DFT results

Zr$_{2}$AuAg (I4/mmm)
functional: DFT (PBEsol)
lowest zone-center optical phonon frequency (negative if imaginary): 95.90 cm⁻¹
ρ$_{ab}$ (phonon-limited, 300 K): 19.54 μΩ·cm
300 K lattice-scattering resistivity along c: 23.41 μΩ·cm
electron-phonon coupling parameter: 0.762
electron mean free path at 300 K: 3.675 nm

gamma''-NbNi3 (I4/mmm), +1% uniaxial strain along [001]
functional: hybrid DFT (HSE06)
lowest zone-center optical phonon frequency (negative if imaginary): 178.8 cm⁻¹

LaFeMnSi$_{2}$ (I$\bar{4}$m2)
functional: MACE-MPA-0 (machine-learned potential)
lowest zone-center optical phonon frequency (negative if imaginary): 134.2 cm⁻¹

manganese(II) oxide (P6$_{3}$mc)
functional: DFT (r2SCAN)
remark: not the ground state
lowest zone-center optical phonon frequency (negative if imaginary): 60.14 cm⁻¹